r2SCAN predicts that Ir2 Ru3 V3 in Cmmm, orthorhombic has a rigidity modulus of 145 GPa and a Young's modulus of 374 GPa. r2SCAN gives Y2NbBe4S in P3m1 a rigidity modulus of 47 GPa and a Young's modulus of 119 GPa. r2SCAN+U predicts that hematite (Fe2O3) has a rigidity modulus of 92.8 GPa and a Young's modulus of 243 GPa. When it is measured, the shear modulus is 91 GPa and the Young's modulus is 275 GPa (hematite). r2SCAN+rVV10 gives Ba1 In1 Te5 Th1 Tl1 in Cmc2_1, orthorhombic a rigidity modulus of 14 GPa and a Young's modulus of 36 GPa. r2SCAN+rVV10 predicts that F4 Ho1 Rb1 in P6/mmm, hexagonal has a rigidity modulus of 22 GPa and a Young's modulus of 57 GPa. r2SCAN+rVV10 gives Ge1 Te3 Tl3 in R-3, rhombohedral a rigidity modulus of 8 GPa and a Young's modulus of 22 GPa. r2SCAN gives Al2 Fe1 Ni3 in P-3m1, trigonal a rigidity modulus of 48 GPa and a Young's modulus of 133 GPa. r2SCAN gives B6 C3 Ca1 Gd2 in R-3m, rhombohedral a rigidity modulus of 95 GPa and a Young's modulus of 234 GPa.